DFT results

[r2SCAN+U] Cr₂O₁₂S₃ (space group R3̄): 15 component of the elastic stiffness tensor in Voigt notation = 3.7 GPa
[r2SCAN+U shifted to the HSE06 gap] lithium cobalt fluoride (LiCo₂F₆) (space group P4₂nm): refractive index perpendicular to the c axis at 589 nm = 1.74, refractive index n in the crystallographic c direction at λ = 589 nm = 1.49
[r2SCAN+rVV10] calcium silver chloride (Ca₅AgCl₁₂) (space group C2/m): effective hole mass along a direction 15° from the a axis = 27 mₑ
[r2SCAN] HfNi2Ga5 (space group I4/mmm): ε″ (interband, 3 eV) = 18, ε″ (interband, 5 eV) = 12
[r2SCAN] Mg₆NbGa₁₂ intermetallic (space group R3̄): Nb-4d N(EF) per eV per Nb atom = 1.79, Ga-4s N(EF) per eV per Ga atom = 0.10, Ga-4p N(EF) per eV per Ga atom = 0.34
[r2SCAN+rVV10] francium lutetium copper sulfide (FrLuCuS₃) (space group Cmcm): Lu-5d N(EF) per eV per Lu atom = 0.065, Lu-4f N(EF) per eV per Lu atom = 0.017, Cu-3d N(EF) per eV per Cu atom = 0.98, S-3p N(EF) per eV per S atom = 0.64
[r2SCAN+U] lithium plutonium fluoride (LiPuF₄) (space group I4₁/a): minimum Li–F interatomic distance = 1.90 Å, minimum Pu–F interatomic distance = 2.37 Å
[r2SCAN] vanadium oxide (V₂O₅) (space group P1̄): energy above hull (E_hull) = 100 meV/atom, cohesive energy (E_coh) = 5.74 eV per atom, density = 3.17 g/cm³; vs measured: V2O5 (orthorhombic, Pmmn): cohesive energy 3802 kJ/mol (atomization energy at 0 K), density 3.352 g/cm³ (298 K)
[r2SCAN] CaMgSn intermetallic (space group P2₁/m): dE_g/dP = -19.1 meV/GPa, calculated dE_g/d ln V = 0.84 eV, calculated dE_g^dir/d ln V = 0.84 eV, B = 44.2 GPa
[r2SCAN] Hf2ZrRu3 (space group P4/mmm): electronic DOS at the Fermi energy = 0.20 per eV per atom
[r2SCAN] CaMg₉Pt₂ intermetallic (space group I4₁/amd): electronic DOS at the Fermi energy = 0.56 per eV per atom
[r2SCAN] chromium plutonium sulfide (CrPuS₃) (space group Pnma): absolute value of the spin moment μS at the Cr site (SOC included) = 2.69 μB, absolute value of the spin moment μS at the Pu site (SOC included) = 4.60 μB, net spin magnetisation including spin-orbit coupling = 4.85 μB per formula unit
[r2SCAN] VMnNiIr intermetallic (space group Pmmm): 11 component of the elastic stiffness tensor in Voigt notation = 266 GPa, 12 component of the elastic stiffness tensor in Voigt notation = 179 GPa, 13 component of the elastic stiffness tensor in Voigt notation = 146 GPa, 22 component of the elastic stiffness tensor in Voigt notation = 319 GPa, 23 component of the elastic stiffness tensor in Voigt notation = 159 GPa, 33 component of the elastic stiffness tensor in Voigt notation = 244 GPa
[r2SCAN+U+rVV10] CoSb2F8 (space group C2/m): μ_0M_s = 0.19 T
[r2SCAN] titanium vanadium germanide (Ti₄VGe₃) (space group I4/mcm): maximum integrated spin magnetization within an atomic sphere = 0.90 μB
[r2SCAN+U] calcium lanthanum manganese oxide (CaLaMn₂O₆) (space group P2₁/m): resistivity–mean free path product along the worst axis = 36.8 ×10⁻¹⁶ Ω m², degree of spin polarization of the current = 100 %
[r2SCAN] CoRu₄Ir intermetallic (space group Amm2): average volume of cobalt atoms by Bader partitioning = 10.5 Å^3, average volume of ruthenium atoms by Bader partitioning = 13.5 Å^3, average volume of iridium atoms by Bader partitioning = 15.0 Å^3
[r2SCAN] Hf4GaSnN2 (space group P-6m2): real dielectric function ε1(633 nm) = 2.9, imaginary part of the dielectric constant at a wavelength of 633 nm = 19
[HSE06] cesium yttrium copper chloride (CsYCuCl₅) (space group C2/c): calculated electronic band gap = 3.89 eV
[r2SCAN] La3YAl8 (space group P3m1): intraband plasma frequency = 3.36 eV, rms electron group velocity at EF = 3.80 ×10⁵ m/s, ρλ = 18.3 ×10⁻¹⁶ Ω m², minimum plasma energy ħω_p = 3.24 eV, largest principal value of ωp = 3.58 eV, ρ × λ (best axis) = 16.2 ×10⁻¹⁶ Ω m²
[r2SCAN] RhPd₄Al₅ intermetallic (space group P4/mmm): formation energy from the elements = -0.94 eV per atom
[r2SCAN] KNa2IrN2 (space group Pnnm): cohesive energy including spin-orbit coupling = 3.33 eV per atom
[r2SCAN+rVV10] FrNbBr6 (space group C2/c): formation energy from the elements = -1.32 eV per atom
[r2SCAN shifted to the HSE06 gap] calcium silver aluminum fluoride (CaAgAlF₆) (space group P3̄1c): long-wavelength refractive index = 1.45, electronic contribution to the dielectric constant = 2.11, real part of the complex refractive index at 589 nm = 1.46, static electronic birefringence = 0.019, birefringence (λ = 589 nm) = 0.020, constringence = 87
[r2SCAN+U] LaNiO₆Te (space group C2): 44 component of the elastic stiffness tensor in Voigt notation = 58.1 GPa, 55 component of the elastic stiffness tensor in Voigt notation = 60.5 GPa, 66 component of the elastic stiffness tensor in Voigt notation = 54.7 GPa, 15 component of the elastic stiffness tensor in Voigt notation = 20.7 GPa, 25 component of the elastic stiffness tensor in Voigt notation = -30.9 GPa, 35 component of the elastic stiffness tensor in Voigt notation = -2.2 GPa
[r2SCAN] TaPd2Cu (space group Pmmn): principal component of the electric field gradient at the tantalum site = 7.60 ×10²¹ V/m², Ta quadrupolar asymmetry parameter ηQ = 0.51, unsigned quadrupole coupling constant (QCC) of Ta = 582 MHz, Ta NQR frequency ν_NQR (highest line) = 121 MHz, principal component of the electric field gradient at the palladium site = 2.33 ×10²¹ V/m², Pd quadrupolar asymmetry parameter ηQ = 0.42
[r2SCAN] barium gold germanide (BaAu₃Ge) (space group P4/nmm): atomic volume = 23.5 Å^3/atom
[r2SCAN+rVV10] Ba₄I₂SeTe (space group P2/m): resistivity–mean free path product along the worst axis = 33.7 ×10⁻¹⁶ Ω m²
[r2SCAN] Sc₂Hf₅Zr₄ intermetallic (space group C2/m): spectral width of the hyperbolic regime = 0.00 eV, ⟨ε2^inter⟩ (800–2500 nm) = 39
[r2SCAN] TiFe₂Al₅ intermetallic (space group I4/mmm): ħω_p (intraband, unscreened) = 3.25 eV, unscreened plasma energy (minimum over polarisation directions) = 2.30 eV, lowest plasmon frequency = 17.35 eV, solar absorptance αs (opaque) = 43 %, luminous transmittance of a 10 nm thick film = 19 %, spectral width of the hyperbolic regime = 0.00 eV
[r2SCAN] Mg₂Rh₄InSn intermetallic (space group P4/mmm): electronic DOS at the Fermi energy = 0.19 per eV per atom
[r2SCAN shifted to the HSE06 gap] Si (space group P2₁/m): calculated offset of the absorption onset above the band gap = 1.23 eV, absorption threshold for vertical transitions at α = 10 μm⁻¹ = 2.77 eV, direct absorption coefficient at 589 nm = 1.3 per μm, maximum theoretical PV efficiency for a 0.5-micrometer-thick absorber (direct absorption only) = 10.0 %